DFT results

compound & symmetry & case & functional & remark & result \\
\hline
InBiO$_4$ & #13 & -1.5% (001) biaxial strain & PBEsol & without LO-TO splitting & highest zone-center phonon 654 cm-1 \\
ScGeIO$_6$ & #149 & - & WC & doubtful: it relaxed to a cell whose proportions differ from the given one's by over 8% & calculated smallest direct gap 1.345 eV \\
CsK3Ag2Sb2 & Pm & - & Hartree-Fock & - & volume 43.0 Å³/atom \\
BeHg2ZnTe4 & R3m & - & GW (G0W0 from r²SCAN) & - & calculated smallest direct gap 0.852 eV \\
Fr2KLaI6 & Fm-3m & - & HSE06 & - & calculated band gap 4.42 eV \\
TaAu5 & C2/m & at 12 GPa & rev-vdW-DF2 & - & calculated band gap 0.00 eV \\
ZrZnGa$_2$ & #123 & - & PBEsol & - & elastic Debye temperature 401.9 K \\
SrAl & Cmcm & - & HSE06 & - & volume 34.0 Å³/atom \\
Al$_3$BSbAs$_3$ & #38 & - & PBEsol & - & formation energy -0.15 eV/atom \\
HfTi$_2$Rh$_2$NiAl$_3$ & #38 & - & HSE06 & - & calculated band gap 0.00 eV \\
ZrZnCuIn & #216 & - & r2SCAN & - & density of states within about 0.2 eV of the Fermi level 0.344 states/eV per atom; mean Fermi velocity 5.041 10⁵ m/s; Drude plasma energy (mean over directions) 4.144 eV; resistivity times mean free path, ρλ (mean over directions) 17.78 10⁻¹⁶ Ω m² \\
TiHf$_4$AlC$_2$ & #187 & - & WC & - & density of states within about 0.2 eV of the Fermi level 0.411 states/eV per atom \\